| Crystal | Symmetry | System | Functional | Result | measured |
|---|---|---|---|---|---|
| c-Zr$_3$N$_4$ | - | - | Meep, on r2SCAN with the gap of HSE06 | wire-grid polarizer extinction ratio at 248 nm 46.0 dB; wire grid polarizer transmission (248 nm) 32 % | - |
| KBaBiCdO$_6$ | F$\bar{4}$3m, cubic | - | r2SCAN+rVV10 | density 6.45 g/cm3; signed distance to the hull of all other phases (positive above) 221 meV per atom; cohesive energy per atom 3.81 eV/atom; electronic density of states at the Fermi level N(E$_F$) 0.64 per eV per atom | - |
| Sc$_2$SiI$_2$ | R$\bar{3}$m, rhombohedral | - | HSE06+D3 | volume per atom 26 Å^3/atom | - |
| LaBO3 | Pnma | temperature: 300 | Boltzmann equation in PET-MAD, on a structure that the potential relaxed and DFT didn't | orientationally averaged κ$_{ph}$ at T = 300 K from the BTE with MLIP force constants 3.34 W m-1 K-1; κ$_L$ along the highest-κ$_L$ direction (BTE, MLIP, 300 K) 3.64 W m-1 K-1; lattice contribution to the thermal conductivity at 300 K, minimized over direction (Boltzmann equation, ML interatomic potential) 3.04 W m-1 K-1; κ$_L$,max/κ$_L$,min at 300 K (MLIP, BTE) 1.20; average isotopically pure lattice thermal conductivity at 300 K (BTE, machine-learning potential) 3.60 W m-1 K-1; avg. phonon linewidth/frequency (300 K, BTE, ML potential) 2.51 % | - |
| Sr$_3$Ta$_2$Si$_2$N$_8$ | Pca2$_1$, orthorhombic | - | r²SCAN | net magnetization 0.0 μB per atom | - |
| Y$_4$Te$_2$Se$_3$ | P$\bar{3}$m1, trigonal | spin-orbit: if heavy | Ziman's formula (on r2SCAN's electron-phonon coupling, with PBEsol's spin-orbit correction) | r2SCAN phonon-limited temperature coefficient of resistivity α at 300 K with any correction for spin-orbit coupling 0.345 % per K | - |
| LaTiO$_2$N | Ima2, orthorhombic | - | r²SCAN | density 6.21 g/cm3; signed distance to the hull of all other phases (positive above) 37 meV per atom; cohesive energy per atom 6.77 eV/atom | - |
| cattierite (CoS$_2$) | - | - | r²SCAN | G 66 GPa; E-modulus 166 GPa | - |
| double perovskite Bi$_2$FeCrO$_6$ | - | - | HSE06 | calculated energy band gap 2.8 eV | Bi2FeCrO6 (phase not stated): band gap = 1.5 eV (solar cell absorber, gap depends on Fe/Cr ordering) |
| CdZnAs4 | F222 | - | r2SCANh | enthalpy of formation -0.2 eV/atom | - |
| Li$_3$CrF$_6$ | R3, rhombohedral | - | HSE06 | calculated direct gap E$_g$^dir 6.03 eV; density 3.14 g/cm3 | - |
| KYMg$_4$S$_6$ | R$\bar{3}$m, rhombohedral | temperature: 300 | r²SCAN | κ$_L$,c(300 K) from DFT (r2SCAN) + phonon BTE 3.25 W m-1 K-1 | - |